First-principles data

the reaction AlH2(N(CH3)2)* → AlH(N(CH3)2)* + H* on Al/Co-terminated CoAl(110); optB88-vdW//rev-vdW-DF2 (remark: this method puts whole depositions too far uphill); reaction energy at infinite separation of the adsorbed species: -0.15 eV
bare W(110), reaction [S]* + HfCp(NMe2)3 → NMe2* + [S]Hf(C5H5)(NMe2)2* (HfCp(NMe2)3 = (cyclopentadienyl)tris(dimethylamido)hafnium) at a full inhibitor layer of butanethiol (bound by BuSH → C4H9* + S* + ½ H2; 2.7 per nm²), 1.48 nm² cell; optB88-vdW//r²SCAN+rVV10 (remark: not checked against measurements); ΔE, separated reactants → adsorbed products: 0.12 eV; ΔE, separated reactants → separated products: 2.95 eV
surface reaction WOF4* + SiI3* ⟶ WOF3* + SiFI3* on the Si-terminated tetragonal WSi2(112) slab; r²SCAN+rVV10//rev-vdW-DF2 (remark: this method puts whole depositions too far uphill); reaction energy at infinite separation of the adsorbed species: -1.18 eV
the reaction Si(CH3)3* → Si(CH3)2* + CH3* on Cu(111); RPBE//rev-vdW-DF2 (remark: not checked against measurements); reaction energy at infinite separation of the adsorbed species: 0.92 eV
clean (001) surface of C54-TiSi$_2$, reaction HfCl4 → HfCl3* + Cl* at a full inhibitor layer of ethanol (bound by EtOH → C2H5O* + H*; 5.1 per nm²), 1.57 nm² supercell; rev-vdW-DF2//r²SCAN+rVV10 (remark: not checked against measurements; other bonds change too; the inhibitors move aside, over an unknown barrier; the slab has a lower form); ΔE, separated reactants → adsorbed products: 0.25 eV
SiFI3(a) → SiI3(a) + F(a) on the Si-terminated (111) face of CoSi2; rev-vdW-DF2 (remark: not checked against measurements); reaction energy at infinite separation of the adsorbed species: -0.77 eV
the reaction Ti(CH3CH(CH3)O)4* + H* → Ti(CH3CH(CH3)O)3* + CH3CH(CH3)OH* on Al-terminated Al3Ti(110); r²SCAN+rVV10//rev-vdW-DF2 (remark: this method puts whole depositions too far uphill); reaction energy at infinite separation of the adsorbed species: 1.07 eV
amorphous SiO2, reaction Si-O + H2O → Si-OH + H-O of one molecule with one Si-O bond, at one 1.63 Å bond picked as typical, with the attacked Si bonded to 4 O, and the leaving O to 2 Si at an angle of 126° to the bond; rev-vdW-DF2 on r²SCAN+rVV10 geometries (remark: the same calculation in r2SCAN+rVV10 missed its lab check on reaction energies; a learned potential made the glass); E(product) − E(empty glass) − E(free molecule): 0.51 eV
the reaction Rh(C2H4)(acac)* → Rh(acac)* + C2H4* on Rh(111), acac: acetylacetonate; RPBE//rev-vdW-DF2 (remark: this method puts whole depositions too far uphill); reaction energy at infinite separation of the adsorbed species: -0.10 eV
dissociation of adsorbed PH$_3$ into adsorbed PH$_2$ and H on the Al/Rh-terminated RhAl(110) surface; rev-vdW-DF2 (remark: not checked against measurements); reaction energy at infinite separation of the adsorbed species: -0.61 eV
hydroxylated (0001) face of hexagonal wurtzite ZnO with OH in bridging positions at 5.6 groups per nm², reaction SiMe3(NMe2) → SiMe3* + NMe2* (SiMe3(NMe2) = (dimethylamino)trimethylsilane), 1.08 nm² supercell; optB88-vdW//r²SCAN+rVV10 (remark: not checked against measurements; other bonds change too; the polar slab has an unscreened field); energy change from isolated reactants to adsorbed products, surface annealed: -1.82 eV
Si(100)-(2×1), with one H on each dimer atom, reaction pyridine → C5H5N* (in which the surface's Si-Si bond parts), 1.18 nm² cell; rev-vdW-DF2//r²SCAN+rVV10 (remark: not checked against measurements); ΔE, separated reactants → adsorbed products: -0.09 eV
the reaction SiBr2CH3* → SiBrCH3* + Br* on Si-terminated tetragonal MoSi2(112); rev-vdW-DF2 (remark: not checked against measurements); reaction energy at infinite separation of the adsorbed species: -0.36 eV
surface step CCHCHCHC* + O* → CCHCHCC* + OH* on the (10$\bar{1}$5) face of ruthenium; r²SCAN+rVV10//rev-vdW-DF2 (remark: not checked against measurements); reaction energy at infinite separation of the adsorbed species: 0.55 eV
a-Si$_2$N$_2$O (1.7 NH$_2$ nm⁻², 3.4 OH nm⁻², 3.4 NH nm⁻²), etch step (*NH)2(*O)Si(OH) + HF(g) → (*NH)2(*O)SiF + H2O(g) (HF replacing OH, with a neighbouring group of the surface as the proton's relay), reacting Si: initial d(Si-O) = 1.62, 1.66 Å, d(Si-N) = 1.70, 1.73 Å, 1.62 Å bond broken, 1.18 nm² supercell; rev-vdW-DF2//r²SCAN+rVV10 (remark: not checked against measurements; its edge-sharing tetrahedra may be unusually reactive; one patch of a glass that a learned potential made; one site of one small amorphous model; the surface is metastable, as it has a lower form); E(separated products) − E(separated reactants): -0.25 eV
the reaction MoO(OH)Br2* → MoO2Br2* + H* on Mo(110); rev-vdW-DF2 (remark: this method puts whole depositions too far uphill); reaction energy at infinite separation of the adsorbed species: -1.05 eV